DFT results

| crystal | space group | case | method | remark | result |
|---|---|---|---|---|---|
| Hf3IrPdIn3 | P-6 | (11-20)-plane biaxial strain: +2% | r2SCAN | doubtful | energy relative to the unstrained structure 9.188 meV/atom |
| Sc5CuSe6S2 | R3m | (0001)-plane biaxial strain: -1% | r2SCAN | - | energy relative to the unstrained structure 1.659 meV/atom; avg. in-plane stress (+ = tension) -1.080 GPa |